{"compound": "Li2ThPbSe4", "space_group": "P2/m", "method": "r²SCAN", "lowest optical phonon frequency at Γ (imaginary shown as negative) [1/cm]": -33.67, "mean electronic dielectric constant ε_∞": 7.087, "zero-frequency electronic refractive index (directional average)": 2.662}
{"compound": "InNaK2I4", "space_group": "P2/m, #10", "method": "r²SCAN", "lowest optical phonon frequency at Γ (imaginary shown as negative) [1/cm]": 28.03, "mean electronic dielectric constant ε_∞": 3.471, "zero-frequency electronic refractive index (directional average)": 1.863}
{"compound": "CdCo3N", "space_group": "Pm-3m, #221", "method": "r²SCAN", "lowest optical phonon frequency at Γ (imaginary shown as negative) [1/cm]": 157.2}
{"compound": "SnAg7", "space_group": "Fm-3m, #225", "system": "+0.5% (111) biaxial strain", "method": "r²SCAN", "lowest optical phonon frequency at Γ (imaginary shown as negative) [1/cm]": 61.63}